Calculated properties

orthorhombic SrCuMn2Se4 (Cmcm, no. 63) by r2SCAN -> saturation magnetic polarisation Js 0.60 T, spin polarization P at the Fermi energy 99 %
rhombohedral LiMn3CrO8 (R3m, no. 160) by HSE06 -> magnitude of the largest Mn magnetic moment within atomic spheres 2.70 μ_B, magnitude of the largest Cr magnetic moment within atomic spheres 2.44 μ_B
RaGdF5 (C2/c) by r2SCAN -> spin splitting between the valence band edges 0.30 eV, width of the fully spin-polarized energy window above the CBM 1.00 eV
orthorhombic Na2TlBr5 (Cmcm, no. 63) by HSE06 -> calculated direct band gap 1.63 eV, calculated band gap including spin-orbit coupling 1.55 eV, calculated minimum direct band gap with spin-orbit coupling 1.62 eV
AgZn7Ga4 (P-3m1) by r2SCAN -> ε1 at 633 nm -37, optical dielectric constant (imaginary part, 633 nm) 24
cubic BaMn4Sb12 (Im-3, no. 204) by r²SCAN+rVV10 -> d(log moment)/d(log volume) 1.15, bulk modulus B 42.0 GPa
hexagonal NaHgSb (P63mc, no. 186) by r²SCAN+rVV10 -> 400–700 nm absorption cross section per volume of a sphere in water in the small-particle limit 11 μm²/μm³, 700–1350 nm absorption cross section per volume of a sphere in water in the small-particle limit 2.6 μm²/μm³
tetragonal BaSc2Bi2O (P4/mmm, no. 123) by r²SCAN+rVV10 -> average volume per atom 25.8 Å3/atom
tetragonal V2MoAl (P4/mmm, no. 123) by r2SCAN -> minimum vanadium–molybdenum bond distance d_min 2.63 Å, minimum vanadium–aluminum bond distance d_min 2.70 Å
monoclinic PaRuGa2 (P21/m, no. 11) by r2SCAN -> Ga quadrupolar coupling constant CQ (absolute value) 21.4 MHz, highest nuclear quadrupole resonance frequency of gallium 11.6 MHz
orthorhombic In3Sn4Bi (Pmn21, no. 31) by r2SCAN -> average Bader volume per In atom 26.6 Å^3, average Bader volume per Sn atom 29.0 Å^3, average Bader volume per Bi atom 33.0 Å^3
C17H13N3O (P-1) by r²SCAN+rVV10 -> minimum carbon–hydrogen bond distance d_min 1.08 Å, minimum carbon–oxygen bond distance d_min 1.22 Å, minimum carbon–nitrogen bond distance d_min 1.26 Å, minimum C–C interatomic distance 1.38 Å
triclinic TlCoFe2Br8 (P1, no. 1) by r²SCAN+U+rVV10 -> occupied Fe 3d band centre relative to the VBM -4.89 eV, Br 4p orbital occupancy per atom 5.5, occupied Br 4p band centre relative to the VBM -2.27 eV
tetragonal Bi2RuO6 (P42/mnm, no. 136) by r2SCAN -> average Bader volume per Bi atom 16.3 Å^3, average Bader volume per Ru atom 10.2 Å^3, average Bader volume per O atom 13.6 Å^3
tetragonal ScPt5Sb (P4/mmm, no. 123) by r2SCAN -> free-carrier plasma energy without interband screening 2.52 eV, lowest of the three principal unscreened plasma energies 2.23 eV, position of the lowest plasmon resonance 11.98 eV, solar absorptance of an opaque sample 38 %, T_vis of a 10 nm film 10 %, width of the hyperbolic region 0.00 eV
orthorhombic RhAuGa4 (Imma, no. 74) by r2SCAN -> ΔEf -0.37 eV/atom
tetragonal Ca2PdCu4Ga3 (P-4m2, no. 115) by r2SCAN -> ε1 at 633 nm -13, optical dielectric constant (imaginary part, 633 nm) 8.8
YbAl2Si2 (P-3m1) by r2SCAN -> second-order elastic constant C11 148 GPa, second-order elastic constant C12 53.4 GPa, second-order elastic constant C13 33.3 GPa, second-order elastic constant C33 109 GPa, second-order elastic constant C44 49.4 GPa, second-order elastic constant C14 9.6 GPa
orthorhombic Cu2GaAl2 (Pmmn, no. 59) by r2SCAN -> K0 112 GPa
SrHgPb (P63mc) by r2SCAN -> bare plasma frequency ωpl 1.78 eV, rms Fermi velocity ⟨v_F²⟩^(1/2) 5.21 ×10⁵ m/s, product of resistivity and mean free path 90.2 ×10⁻¹⁶ Ω m², lowest plasma frequency ωp 1.58 eV, highest plasma frequency ωp in any direction 1.87 eV, best-axis ρλ 86.4 ×10⁻¹⁶ Ω m²
orthorhombic CaMgAl (Imma, no. 74) by r2SCAN -> PDOS(EF) of calcium 3d orbitals per eV per atom of Ca 0.61, PDOS(EF) of aluminum 3p orbitals per eV per atom of Al 0.55
monoclinic CoNi3Pd4 (C2/m, no. 12) by r2SCAN -> average volume per atom 13.1 Å3/atom
orthorhombic Si2(CN2)N2 (Aea2, no. 41) by r²SCAN+SOC -> r2SCAN gap with SOC 4.92 eV
tetragonal Ni5Al2Ge (I4/mmm, no. 139) by r2SCAN -> lightness in the CIE L*a*b* color space 80, CIE 1976 a* coordinate -3, yellowness (b*) 12, chroma in the CIE L*a*b* colour space 12